Calculated properties

crystal & symmetry & method & volume [Å³/atom] \\
\hline
Na2SrOsO6 & Fm-3m & MACE-MPA-0 (machine-learned potential) & 15.9 \\
monoclinic ordered SnSe$_{0.6}$Te$_{0.4}$ & C2/m, #12 & GGA-PBEsol & 28.1 \\
rhombohedral ordered Mg$_{0.4}$Cd$_{0.6}$Se$_{0.2}$Te$_{0.8}$ & R3m, #160 & PET-MAD-S 1.6 (machine-learned potential) & 33.2 \\
L12 Al$_3$Y & Pm$\bar{3}$m, #221 & PET-MAD-S 1.6 (machine-learned potential) & 19.2 \\